DFT results

Task: estimate the r²SCAN result for Ga5Al3Sb7As [Pm].
Answer: enthalpy of formation -0.26 eV per atom

Task: estimate the r²SCAN result for potassium scandium indium bromide (KScIn2Br6) [R3, no. 146].
Answer: crystallographic density Dx 3.682 g/cc, mean nearest-neighbor separation 2.831 Å, a-axis length 8.021 Å and average distance from the Sc site to its 6 nearest neighbors 2.663 Å